First-principles data

## LaYRu4 (F-43m)
PBEsol+SOC results
average DOS within approximately ±0.2 eV of the Fermi level: 1.258 states/eV per atom

## Ca1 I6 Rb1 Sb1 (No. 149), +0.75% biaxial strain parallel to (0001)
HSE06 results
length of lattice vector a: 8.024 Å
c lattice constant: 8.061 Å
volumetric mass density: 3.727 g/cm^3
mean nearest-neighbour (NN) spacing: 3.126 Å
minimum distance from Rb to its nearest neighbors: 3.743 Å
longest Rb–X distance (X = first-shell neighbor): 3.743 Å